Simulation summary

optB88-vdW//rev-vdW-DF2 predicts that SiH2I adsorbed on Ni/Si-terminated NiSi(010) (axes b < a < c) (remark: the same calculation in rev-vdW-DF2 missed its lab check) has a formation energy referenced to gas-phase SiH4, HI and H2 of -1.85 eV. HSE06-D3//r2SCAN+rVV10 predicts that SiH2 adsorbed on fluorinated monoclinic HfO2(-111), with 18.3 F per nm² (coverage 0.76 per nm², intact) (remark: not checked against measurements; the surface is metastable, as it has a lower form; a bond of the surface opens) has a binding energy to the surface (negative if bound) of -1.40 eV. r2SCAN predicts that layered hexagonal (held flat) GaN with La on 8.33% of the cation sites (clamped to the wurtzite phase's (0001) plane at -2% biaxial strain, one quasi-random Ga44La4N48 cell) (remark: not checked against measurements) has a cell length a of 3.191 Å and a unit-cell edge c of 5.947 Å. r2SCAN predicts that an O atom (bonded to 3 In and 1 Ga; 2.48 Å from the defect) at an O vacancy holding two H (charge +2; as one H on metal and a hydroxyl; the missing O was bonded to 3 In; nearest metals In at 1.9 Å, In at 2.1 Å, In at 2.3 Å, In at 3.1 Å and Ga at 3.3 Å) in amorphous In-Ga-Zn oxide (In:Ga:Zn = 2:1:1) (remark: not checked against measurements; a learned potential made the glass; without the cell's charged background, about 0.2 eV higher per unit of positive charge; with the core hole its sign may differ) has an initial-state oxygen 1s core-electron binding energy minus its mean value in the film without defects of 0.50 eV and an initial-state O 1s core-level binding energy shift relative to the same atom in the defect-free structure of 0.81 eV.